Calculated properties

| formula | space group | system | method | remark | result |
|---|---|---|---|---|---|
| InGaZnO4 (amorphous, low density, 5.53 g/cm³) | - | O atom (neighbours Ga at 1.90 Å (which has 4 O), Ga at 1.95 Å (4 O), Ga at 1.98 Å (4 O); 2.73 Å from the defect) at an O vacancy holding one H (charge -1; as H on metal; the missing O was bonded to 1 Ga and 3 Zn; nearest metals Zn at 2.0 Å, Ga at 2.2 Å, Zn at 2.5 Å, Zn at 2.5 Å and Zn at 2.7 Å) | HSE06 ΔSCF on r²SCAN geometries | not checked against measurements; a learned potential made the glass; it may ionize in a larger cell; metals trap two of the electrons, and in HSE06 such forms are almost never as stable as charge +1; without the cell's charged background, about 0.2 eV higher per unit of positive charge | ΔEB(O 1s) with respect to the pristine-film O average 0.65 eV |
| theta-TaN | P-6m2 | Mg on Ta's site | RPBE | not checked against measurements | trace of the relaxation volume tensor 0.0 Å^3; local magnetic moment on the solute atom 0.1 μB; defect-induced change in total magnetic moment 1.8 μB; formation energy sensitivity to equibiaxial tensile strain in the (001) plane, ∂E_form/∂ε -61 meV/%; strain derivative of the defect formation energy under uniaxial tension along [100] -22 meV/% |